Calculated properties

LAK on r²SCAN geometries predicts that an O atom (bonded to 2 In and 2 Zn; 3.28 Å from the defect) at interstitial H (charge -1; as H on metal; nearest metals In at 1.9 Å, In at 2.3 Å, Ga at 3.2 Å, In at 3.2 Å and In at 3.3 Å) in low-density amorphous InGaZnO4 (5.53 g/cm³) (remark: such values missed their lab check; a learned potential made the glass; usually not the lowest form at this charge; the sign means little, as η is near 1) has a quadrupole coupling C_Q of ¹⁷O of -1.66 MHz.